rSCAN run on La2AuSb4 (P-4m2) finished: DOS near EF (about ±0.4 eV) = 0.431 states/eV per atom
r²SCAN run on La6SnP2Se3 (P-1) finished: DOS near EF (about ±0.4 eV) = 0.359 states/eV per atom
r²SCAN run on hafnium vanadium nitride Hf₃VN (Cmcm) finished: DOS near EF (about ±0.4 eV) = 0.977 states/eV per atom, GH = 70.05 GPa, Hill Young's modulus EH = 183.4 GPa, νH = 0.309, polycrystalline P-wave velocity = 4.575 km s⁻¹, polycrystalline transverse sound velocity = 2.405 km s⁻¹
r²SCAN run on AuAl intermetallic (P4/nmm), neutral carbon interstitial (Cᵢ), 32-atom cell finished: DOS near EF (about ±0.4 eV) = 0.216 states/eV per atom
vdW-DF2 run on MnCoNi₂ intermetallic (P4/mmm), iron-for-cobalt substitution (Fe_Co), 12.5% Fe finished: DOS near EF (about ±0.4 eV) = 1.298 states/eV per atom, spin polarization ratio near the Fermi energy = 21.42 %, total magnetic moment per cell = 35.45 Bohr magnetons, maximum local spin moment = 2.566 Bohr magnetons
LDA run on La₂CuGa₄Al₃ intermetallic (P4̄m2), neutral aluminum monovacancy (V_Al) (5-fold site), 30-atom cell (remark: doubtful: the average over energy may be far from the value at the Fermi level itself, and can even change the other way) finished: DOS near EF (about ±0.4 eV) = 0.293 states/eV per atom
vdW-DF-C09 run on Ir1 La4 S1 Se2 (P2/m), chlorine-for-selenium substitution (Cl_Se) (site 2 of 2), 1 in 8 finished: DOS near EF (about ±0.4 eV) = 0.714 states/eV per atom
GGA-PBEsol run on WPt14Pd (P4/mmm) finished: DOS near EF (about ±0.4 eV) = 1.198 states/eV per atom
TM run on Mg3Hf3Zr (P63/m), neutral Hf interstitial, 28-atom cell finished: DOS near EF (about ±0.4 eV) = 0.776 states/eV per atom
HISS run on HfZrMoZn intermetallic (P4mm), neutral zirconium on the zinc site (Zr_Zn), 32-atom cell finished: DOS near EF (about ±0.4 eV) = 0.667 states/eV per atom
HSE run on Zr2InN (P63/mmc) finished: DOS near EF (about ±0.4 eV) = 0.334 states/eV per atom
HSEsol run on Hf₂CoSn intermetallic (P2₁/m) finished: DOS near EF (about ±0.4 eV) = 0.548 states/eV per atom